Computed values

| formula | system | theory | remark | ¹⁷⁷Hf isotropic hyperfine parameter a_iso [MHz] | ¹⁷⁷Hf dipolar HFC A_dip (A∥ = A_iso + 2A_dip) [MHz] |
|---|---|---|---|---|---|
| monoclinic hafnium oxide | (H(i) + F(O)) complex, charge -1, spin 1/2, on the O site with 3 Hf at a mean 2.08 Å, about C1 symmetry, nucleus: Hf with 6 O at 2.10 to 2.20 Å and 1 F at 2.19 Å, with the most spin | r2SCAN on HSE06 geometries | hardly checked against measurements for such a metal; this charge is never the stable one; the orbital term is left out, and may be large; the isotropic part lacks core polarization | -14.4 | 5.34 |